Task: estimate the DFT (PBEsol) result for InSnSb (P63mc) (+1.2% uniaxial strain along [0001]).
Answer: lowest q = 0 optical phonon frequency ν_opt (minus sign if imaginary) 48.62 1/cm

Task: estimate the v2-sregTM result for SrGdAu₂Ga₂ (P3̄m1).
Answer: net magnetic moment μ 1.21 μ_B/atom

Q: What does HSE06 hybrid DFT give for Cs₂SnP₂ (Ibam)?
A: The lowest q = 0 optical phonon frequency ν_opt (minus sign if imaginary) is 35.51 1/cm.

Task: estimate the HSE06 hybrid DFT result for CdTlF₆ (R3̄).
Answer: electronic density of states near the Fermi level (within about 0.2 eV) 0.342 states/eV per atom

Q: What does DFT-LDA give for ordered InAs₀.₈Sb₀.₂ (I4̄)?
A: The volume per atom is 28.8 Å³ per atom.

Task: estimate the HSE06 hybrid DFT result for Sc₂AlN₃ (Immm).
Answer: computed band-gap energy 1.57 eV

Task: estimate the DFT-LDA result for Pt₄Te₄SSe₃ (Cm) (remark: doubtful: it includes the strain energy of another functional's geometry).
Answer: E_f -0.28 eV atom⁻¹

Q: What does r2SCAN meta-GGA give for MoCu (P63/mmc)?
A: The basal-plane ρλ is 8.385 10⁻¹⁶ Ω m² and the ρλ figure of merit for c-axis transport is 7.292 10⁻¹⁶ Ω m².